First-principles data

1. RbLaW2O8 (No. 12), phosphorus atom occupying an oxygen lattice site (site 4 of 5), site fraction 1/16: r2SCAN net spin magnetization integrated over the cell 1 Bohr magnetons
2. PbFe2HfO6 (No. 38), hydrogen atom occupying an oxygen lattice site (next to 1 Fe and 1 Hf), with 5.56% hydrogen: vdW-DF-cx (remark: not the ground state) net spin magnetization integrated over the cell 29 Bohr magnetons, largest atomic spin magnetic moment 3.947 Bohr magnetons
3. C40 CrSi2 (P6222), Cl substituting for Si, 1 in 18: BEEF-vdW net spin magnetization integrated over the cell 0.985 Bohr magnetons, largest atomic spin magnetic moment 0.635 Bohr magnetons
4. Li3BrI2 (No. 44), tellurium atom occupying an iodine lattice site, site fraction 1/18: r2SCAN net spin magnetization integrated over the cell 1 Bohr magnetons, largest atomic spin magnetic moment 0.487 Bohr magnetons
5. Ca3Bi2Sb (No. 193), titanium atom occupying a calcium lattice site, with 16.7% titanium: r2SCAN (remark: doubtful) net spin magnetization integrated over the cell 0.500 Bohr magnetons, largest atomic spin magnetic moment 0.584 Bohr magnetons
6. In3GaN2As2 (Cm), neutral In vacancy (next to 1 N), 48-atom cell: N12 (remark: doubtful) net spin magnetization integrated over the cell 0.250 Bohr magnetons, largest atomic spin magnetic moment 0.073 Bohr magnetons
7. half-Heusler TiPtGe (No. 216), beryllium atom occupying a platinum lattice site, site fraction 1/8: PBEsol (remark: doubtful) net spin magnetization integrated over the cell 0.113 Bohr magnetons, largest atomic spin magnetic moment 0.015 Bohr magnetons
8. MgSe (No. 136), bismuth atom occupying a selenium lattice site, site fraction 1/16: MVS net spin magnetization integrated over the cell 0.997 Bohr magnetons, largest atomic spin magnetic moment 0.423 Bohr magnetons
9. Zn2OSe (No. 122), arsenic atom occupying a selenium lattice site, site fraction 1/8: r2SCAN net spin magnetization integrated over the cell 1 Bohr magnetons, largest atomic spin magnetic moment 0.271 Bohr magnetons
10. ordered Mg0.375Zn0.625O (No. 42), gold atom occupying a magnesium lattice site (site 2 of 2), site fraction 1/6: r2SCAN+D3(BJ)-ATM net spin magnetization integrated over the cell 1 Bohr magnetons, largest atomic spin magnetic moment 0.453 Bohr magnetons
11. TaCo2 (No. 227), chromium atom occupying a cobalt lattice site, site fraction 1/16: optB88-vdW (remark: doubtful) net spin magnetization integrated over the cell 0.018 Bohr magnetons, largest atomic spin magnetic moment 0.001 Bohr magnetons
12. Tl3NbS4 (No. 217), mercury atom occupying a thallium lattice site, with 8.33% mercury: LDA (remark: doubtful) net spin magnetization integrated over the cell 0.000 Bohr magnetons, largest atomic spin magnetic moment 0.000 Bohr magnetons
13. thortveitite-type Sc2Ge2O7 (C2/m), Mn substituting for Ge, 1 in 6: PBEsol net spin magnetization integrated over the cell 3 Bohr magnetons, largest atomic spin magnetic moment 2.284 Bohr magnetons
14. SbAuF6 (No. 2), neutral gold vacancy, 32-atom simulation cell: OFR2 (remark: doubtful) net spin magnetization integrated over the cell 0.000 Bohr magnetons, largest atomic spin magnetic moment 0.000 Bohr magnetons
15. Ag2CuVTe4 (No. 111), cadmium atom occupying a copper lattice site, site fraction 1/4: PBEsol net spin magnetization integrated over the cell 1 Bohr magnetons, largest atomic spin magnetic moment 0.670 Bohr magnetons
16. BaOsCoO6 (No. 149), neutral native osmium interstitial, 27-atom simulation cell: PBEsol net spin magnetization integrated over the cell 1.021 Bohr magnetons, largest atomic spin magnetic moment 0.248 Bohr magnetons